GaBa2SbO6 (#225)
functional: DFT-r2SCAN
formation energy per atom: -2.41 eV atom⁻¹

Ni13Tc3Zr6Si7 (#160)
functional: DFT-r2SCAN
average energy of a set of vacancies: 1.26 eV

PtLu2Si3(20-21) surface (#191)
functional: DFT-r2SCAN
work function: 4.05 eV

CsC8Te(001) surface (#2)
functional: r2SCAN+rVV10
surface energy γ: 0.19 J/m^2

Na2PdSe2 (Immm)
functional: r2SCAN+rVV10
total magnetic moment per atom: 0.00 μB per atom

Cd35HgTe28Se8 (#115)
functional: r2SCAN+rVV10
average volume per atom: 33.0 Å³ per atom

ZnGa2SiAs4 (I-42m), (102) surface
functional: DFT-r2SCAN
molecular NH3 adsorption energy (DFT, r2SCAN): -1.55 eV

Ca15RuO32 (#139)
functional: DFT-r2SCAN
crystal density: 3.51 g/cm3
ΔE vs. competing phases: 212 meV/atom
E_coh: 4.59 eV atom⁻¹

Au2Hf3C2 (#166)
functional: DFT-r2SCAN
bulk modulus B: 174 GPa

GaWB(010) surface (#63)
functional: DFT-r2SCAN
remark: on (010), nearest to Ga
activation barrier E_a for dissociative adsorption of H2(g) calculated with the r2SCAN functional: 0.09 eV
E_TS(H2 dissociation, r²SCAN): 0.09 eV

Pd3B(001) surface (#12), slab: large
functional: BEEF-vdW, on RPBE's structures
ΔE_ads of H* (DFT, BEEF-vdW): -0.09 eV
ΔE_ads of S* (DFT, BEEF-vdW): -1.14 eV
difference in adsorption energies ΔE_ads(H) − ΔE_ads(S) at the BEEF-vdW level: 1.05 eV

NpB6O12 (#1)
functional: r2SCAN+rVV10
bulk modulus B: 51 GPa